PBE predicts that a neutral nitrogen monovacancy (V_N) (next to 3 Al and 1 In) in InAlN2 in R3m (periodic cell with 28 atoms) has an average outward relaxation of the first-neighbor shell around the defect of 0.107 Å and a largest atomic shift in the host crystal of 0.336 Å. r2SCAN gives a neutral germanium-on-silicon antisite defect (Ge_Si) (site 1 of 2) in Sn2Si3Ge5 in Cm (periodic cell with 30 atoms) an average outward relaxation of the first-neighbor shell around the defect of 0.042 Å and a largest atomic shift in the host crystal of 0.043 Å. r2SCAN predicts that a neutral carbon monovacancy (V_C) (next to 4 Si) in GeSi2C2Sn in P3m1 (periodic cell with 24 atoms) has an average outward relaxation of the first-neighbor shell around the defect of -0.251 Å and a largest atomic shift in the host crystal of 1.334 Å. PBEsol gives a neutral silicon monovacancy (V_Si) (site 3 of 8) in SnGe3Si8 in P3m1 (periodic cell with 36 atoms) an average outward relaxation of the first-neighbor shell around the defect of -0.479 Å and a largest atomic shift in the host crystal of 1.945 Å. rev-vdW-DF2 predicts that a neutral bismuth-on-tellurium antisite defect (Bi_Te) (site 1 of 4) in SnBi4Te7 in P-3m1 (periodic cell with 36 atoms) has an average outward relaxation of the first-neighbor shell around the defect of -0.030 Å and a largest atomic shift in the host crystal of 0.042 Å. PBE predicts that a neutral manganese monovacancy (V_Mn) in HgMnO3 in Pm-3m (periodic cell with 40 atoms) has an average outward relaxation of the first-neighbor shell around the defect of 0.127 Å and a largest atomic shift in the host crystal of 0.184 Å. PBE predicts that a neutral aluminum monovacancy (V_Al) in Ga3AlP3As in R3m (periodic cell with 32 atoms) has an average outward relaxation of the first-neighbor shell around the defect of -0.072 Å and a largest atomic shift in the host crystal of 0.316 Å. PBE+D3(BJ) gives a neutral selenium-on-tellurium antisite defect (Se_Te) in Hf2SSe2Te in P3m1 (periodic cell with 24 atoms) an average outward relaxation of the first-neighbor shell around the defect of -0.042 Å and a largest atomic shift in the host crystal of 0.042 Å. PBE predicts that a neutral aluminum-on-gallium antisite defect (Al_Ga) in GaAlN2 in P3m1 (periodic cell with 36 atoms) has an average outward relaxation of the first-neighbor shell around the defect of -0.053 Å and a largest atomic shift in the host crystal of 0.060 Å. PBE predicts that a neutral selenium monovacancy (V_Se) in Zn4TeSe3 in P-43m (periodic cell with 32 atoms) has an average outward relaxation of the first-neighbor shell around the defect of 0.015 Å and a largest atomic shift in the host crystal of 0.740 Å. PBE gives a neutral titanium-on-aluminum antisite defect (Ti_Al) in Ti3Nb3Al2C4 in P-3m1 (periodic cell with 48 atoms) an average outward relaxation of the first-neighbor shell around the defect of 0.012 Å and a largest atomic shift in the host crystal of 0.034 Å. PBEsol gives a neutral Zn vacancy in ZnSiN2 in R3m (28-atom cell) an average outward relaxation of the first-neighbor shell around the defect of -0.032 Å and a largest atomic shift in the host crystal of 0.098 Å. PBEsol gives a neutral Fe vacancy in ε-FeSi in P213 (32-atom cell) an average outward relaxation of the first-neighbor shell around the defect of -0.039 Å and a largest atomic shift in the host crystal of 0.196 Å. PBEsol gives a neutral indium monovacancy (V_In) in Cu2GaInO4 in P-3m1 (periodic cell with 32 atoms) an average outward relaxation of the first-neighbor shell around the defect of 0.121 Å and a largest atomic shift in the host crystal of 0.230 Å. LDA gives a neutral aluminum monovacancy (V_Al) (site 1 of 3) in Ga3Al3PSb5 in P3m1 (periodic cell with 36 atoms) an average outward relaxation of the first-neighbor shell around the defect of -0.377 Å and a largest atomic shift in the host crystal of 0.400 Å. PBEsol gives a neutral calcium monovacancy (V_Ca) (10-fold site) in Ca3In2As4 in Pnnm (periodic cell with 36 atoms) an average outward relaxation of the first-neighbor shell around the defect of -0.012 Å and a largest atomic shift in the host crystal of 0.268 Å. PBEsol gives a neutral germanium monovacancy (V_Ge) (site 7 of 7) in Ge7C in P3m1 (periodic cell with 32 atoms) an average outward relaxation of the first-neighbor shell around the defect of -0.372 Å and a largest atomic shift in the host crystal of 0.401 Å. PBE predicts that a neutral As vacancy in Al2SbAs in P-4m2 (32-atom cell) has an average outward relaxation of the first-neighbor shell around the defect of -0.240 Å and a largest atomic shift in the host crystal of 0.291 Å. rev-vdW-DF2 gives a neutral sulfur-on-selenium antisite defect (S_Se) in Ge2SSe in Pmn21 (periodic cell with 32 atoms) an average outward relaxation of the first-neighbor shell around the defect of -0.083 Å and a largest atomic shift in the host crystal of 0.086 Å. PBE predicts that a neutral zirconium monovacancy (V_Zr) in ZrTiO4 in Pnc2 (periodic cell with 24 atoms) has an average outward relaxation of the first-neighbor shell around the defect of 0.178 Å and a largest atomic shift in the host crystal of 0.365 Å. PBE predicts that a neutral platinum monovacancy (V_Pt) (next to 8 Pt and 4 Zr) in CaZrPt6 in P4/mmm (periodic cell with 32 atoms) has an average outward relaxation of the first-neighbor shell around the defect of -0.052 Å and a largest atomic shift in the host crystal of 0.054 Å. LDA gives a neutral Ga-on-Zn antisite in InGaZnO4 in R3m (28-atom cell) an average outward relaxation of the first-neighbor shell around the defect of -0.088 Å and a largest atomic shift in the host crystal of 0.093 Å. PBE gives a neutral oxygen monovacancy (V_O) (site 1 of 4) in BaSrTi2O6 in P4mm (periodic cell with 30 atoms) an average outward relaxation of the first-neighbor shell around the defect of 0.135 Å and a largest atomic shift in the host crystal of 0.158 Å. PBEsol gives a neutral gallium-on-sulfur antisite defect (Ga_S) in CuGaSSe in I212121 (periodic cell with 32 atoms) an average outward relaxation of the first-neighbor shell around the defect of 0.139 Å and a largest atomic shift in the host crystal of 0.406 Å.